Calculated properties

formula; space group; system; functional; remark; result; measured
orthorhombic ordered Ge₀.₇Si₀.₃; Imm2; -; PW91; -; hole mass (harmonic mean over directions) 0.108 m_e; -
orthorhombic ordered Hf₀.₅Zr₀.₅Si₂; Pmma; -; DFT-PBE; -; volume 17 Å³ per atom; -
rhombohedral iron sesquioxide(0001) surface; R3̄c; 8.8-Å-thick slab; DFT-PBEsol; doubtful; largest spin moment on one atom 2.947 μB; -
ordered W₀.₅Mo₀.₅Si₂; -; (100)-oriented slab, thickness ≈ 9 Å, indexed as {110} in the underlying tetragonal cell, Ta substituted for the outermost Mo; DFT-r2SCAN; -; work function 4.1 eV; -
gold monobromide; -; tellurium dopant on a bromine site (TeBr) in a sheet, x_Te = 5.56%; AM05; doubtful: the cells may differ in a second way, such as a distortion that only some of them made, so their differences needn't come from the stated change; "net spin moment of the cell 1 μB; largest spin moment on one atom 0.376 μB"; -
tetragonal Fe2As; P4/nmm; (100) surface, 5.5 Å film; DFT-r2SCAN; -; work function 4.7 eV; -
LiMg14Zr; Amm2; neutral Mg vacancy (site 1 of 7), 32-atom cell; DFT-r2SCAN; -; "mean outward shift of the defect site's first shell of neighbours -0.023 Å; largest shift of a host atom 0.045 Å"; -
monoclinic Bi2 Sb2 Se1 Te5; P2/m; -; PBE+D3(BJ); -; volume 32 Å³ per atom; -
monoclinic bismuth disulfide; C2/m; -; DFT-r2SCAN; -; computed smallest direct gap 1.602 eV; -
monoclinic C1 Ge1 Si3(010) surface; Cm; 3.5-Å-thick slab; DFT-PBE; doubtful: it includes the strain energy of another functional's geometry; surface energy 0.9 J/m²; -
tetragonal Al4 Cu1; I4/mmm; nickel dopant on a copper site (NiCu), site fraction 1/5; MACE-MPA-0 (machine-learned potential); -; substitution energy -0.9 eV; -
monoclinic Hf2 N4 Ti1 Zr1; C2/m; -; DFT-PBEsol; doubtful: it relaxed to a cell whose proportions differ from the given one's by over 8%; density of states within about 0.4 eV of the Fermi level 0.365 states/eV per atom; -
tetragonal Co1 Ge1 Pd1(100) surface; P4/nmm; 3.6-Å-thick slab; optB88-vdW; -; magnetic moment 0.4 μB per atom; -
rhombohedral ordered Si₀.₅Ge₀.₅(0001) surface; R3̄m; 19.4 Å film with H-terminated surfaces; DFT-PBE; -; "distance between the film's outermost nuclei other than H 16.84 Å; shortest distance between two atoms other than H 2.360 Å"; -
monoclinic Ga2S3; Cc; (010) surface, 13.1 Å film; HSE06@PBE; -; computed band gap 2.7 eV; bulk Ga2S3 (Cc): band gap = 3.4 eV
alpha-platinum(IV) oxide; P6₃mc; nanosheet, thickness of 5 layers; DFT (LDA); doubtful; electron affinity 6.0 eV; -
rhombohedral Cu3 In1 O2(0001) surface; R3̄m; 13.0-Å-thick slab; DFT-PBEsol; -; electron affinity 4.1 eV; -
orthorhombic Al4 N5 Y1; Immm; -; PET-MAD-S 1.6 (machine-learned potential); -; volume 10 Å³ per atom; -
MoSeTe; P21/m; -; PBE+D3(BJ); -; density of states within about 0.4 eV of the Fermi level 0.357 states/eV per atom; -
orthorhombic B4 Ta3(010) surface; Immm; 8.2-Å-thick slab; DFT-PBEsol; -; "mean distance to the nearest neighbour 2.029 Å; distance between the film's outermost nuclei 6.567 Å; shortest distance between two atoms 1.754 Å"; -
monoclinic ordered TiSi₀.₅Ge₀.₅(010) surface; C2/m; 9.1-Å-thick slab; DFT (LDA); -; density of states within about 0.2 eV of the Fermi level 0.933 states/eV per atom; -
hexagonal N3 Nb1 V2; P6̄m2; neutral native nitrogen interstitial (Nᵢ), 24-site supercell, all Δμ = 0 relative to the elemental phases; DFT-PBE; -; formation energy 4.6 eV; -
Al8P3As2Sb3; P3m1; neutral Al-on-P antisite (site 3 of 3), 48-atom cell; DFT-PBE; doubtful: the moment doesn't fit the electron count, so bands are partly filled on this k-mesh; "net spin moment of the cell 1.689 μB; largest spin moment on one atom 0.123 μB"; -
TiReFeCo; P4mm; (110) surface, 8.3 Å film; DFT (LDA); -; "density of states within about 0.2 eV of the Fermi level 1.390 states/eV per atom; spin polarisation near the Fermi level -7.12 %; largest spin moment on one atom 0.857 μB"; -